Simulation summary

Within DFT-HSE06, a single oxygen vacancy with an added NH unit near the amorphous HfO2/amorphous InGaZn4O7 heterointerface (0.6 Å into the amorphous InGaZn4O7 from interface 1) (remark: one site in one model; the glass itself may hold the carrier; the passivant doesn't stay bonded at the defect; includes a wider rearrangement of the stack; an unsure charge correction; its depth differs with its charge; this method missed its lab check) is found to have a thermodynamic transition level ε(+6/0) relative to the valence band maximum of amorphous InGaZn4O7 of 1.83 eV.